Calculations on an O atom (bonded to 3 In and 1 Ga; 2.68 Å from the defect) at an O vacancy (charge +2; the missing O was bonded to 2 In, 1 Ga and 1 Zn; nearest metals Ga at 2.2 Å, In at 2.3 Å, In at 2.6 Å, Zn at 3.7 Å and Zn at 3.7 Å) in a-InGaZnO4 (low density, 5.53 g/cc) with r²SCAN (remark: not checked against measurements; a learned potential made the glass; includes a lasting rearrangement of the glass; without the cell's charged background, about 0.2 eV higher per unit of positive charge; with the core hole its sign may differ) yield an initial-state O 1s core-level shift (CLS) from the mean O binding energy in the defect-free film of 0.28 eV and an initial-state oxygen 1s core-electron binding energy minus that of the same atom without the defect of 0.35 eV.